Calculated properties

ωB97M-V/SMD//B3LYP-D4 gives the intermediate state in Si-O bond cleavage by F⁻(aq) in SiO2 modeled as the cluster Si(OH)2F-OSiH3 (2 further explicit waters, etchant at 1 mol/L, associative path; at this point: adduct) a Si–O(leaving group) Wiberg bond index of 0.67, a central Si atomic charge (IAO) of 1.95 e and a leaving-oxygen IAO charge of -1.03 e.
HSE06 gives a Hg-for-Al substitution (HgAl) in α-alumina (charge +1, spin 1, about C3 symmetry, nucleus: Hg with 6 O at 2.06 to 2.17 Å, part of the defect and with the most spin) (remark: the isotropic part lacks core polarization) a Fermi contact hyperfine coupling of ¹⁹⁹Hg of -1538 MHz and an anisotropic ¹⁹⁹Hg hyperfine constant b (A∥ = a + 2b) of -11.4 MHz.
rev-vdW-DF2 on r2SCAN+rVV10 geometries predicts that the reaction Ca-O + NH3 → Ca-NH2 + H-O of one molecule with one Ca-O bond in amorphous phase of CaMgSi2O6 (averaged over 3 representative bonds) (remark: barely checked against measurements; a learned potential made the glass; probably about 0.2 eV too low, to judge by coupled cluster on molecules; the search is unsure in glasses with a metal; many such bonds gave no path; at some sites the attacked bond doesn't fully break; at some sites it includes a lasting rearrangement of the glass; at some sites a higher saddle may lie on the way) has an energy of the transition state with respect to the separated reactants (free molecule and glass) of 1.95 eV.
r2SCAN gives Pca2₁ HfO2 with 6.25% Sn on the cation sites (εxx = εyy = 0% referred to the polar phase's (001) plane, this phase's own lowest-energy orientation, one SQS realization, Hf30Sn2O64) (remark: not checked against measurements) a short lattice constant of the pseudocubic cell of 5.027 Å, a pseudocubic lattice parameter bpc, with apc ≤ bpc ≤ cpc of 5.062 Å and a largest pseudocubic lattice parameter of 5.255 Å.
PBEsol on r2SCAN+rVV10 geometries predicts that ferroelectric t-KNbO3(001) (P4mm) between (001)-oriented gold plates with no voltage across them (16 cation planes, NbO2/KO terminated (bottom/top), fcc Au electrodes strained to the film, abrupt monodomain model, P pointing toward the top interface) (remark: not checked against measurements; sensitive to the k-mesh; a band edge is near the Fermi level in r2SCAN+rVV10, so carriers may spill into the film) has an electric field across the film thickness (negative when opposing the polarisation) of 3.5 MV/cm.
LDA predicts that Mg and Hf co-doped wurtzite AlN (8.33% and 8.33% of cation sites, respectively) ((0001)-oriented film at -2% epitaxial strain, biaxial, one Al40Mg4Hf4N48 special quasirandom structure, uniform switching through the hexagonal layered (h-BN-type) phase) (remark: not checked against measurements) has a polarization switching barrier of 450.3 meV per formula unit, a reaction energy of polarization switching, E_final − E_initial, without dopant rearrangement of 6.2 meV per formula unit and a spontaneous polarization Ps (half the switched charge along c) of 136.6 μC cm⁻².
r2SCAN molecular dynamics gives one impact of a neutral 5 eV H atom on (100) face of MgO with no adsorbed species (at normal incidence onto a 0 K slab, trajectory passing 1.09 Å from O and 1.11 Å from Mg, both at the top, depths measured from the host's highest atom, positive downward, negative above) (remark: the total energy wasn't well conserved; one trajectory, not a mean) a slab KE at t = 11.9 fs of 0.54 eV, a slab KE at t = 15.4 fs of 0.97 eV, a slab KE at t = 55.2 fs of 1.84 eV, a slab KE at t = 106.2 fs of 1.94 eV, a slab KE at t = 156.6 fs of 1.90 eV and a slab KE at t = 217.4 fs of 2.09 eV.
rev-vdW-DF2 gives the reaction Al(CH3CH(CH2)CH3)(iPr-amd)* → Al(CH3CH(CH2)CH3)* + iPr-amd* on Al/Cu-terminated η2-CuAl(001) (axes b < c < a) (iPr-amd: N,N'-diisopropylacetamidinate) (remark: this method missed its lab check) an Ea from the adsorbed reactant of 0.97 eV.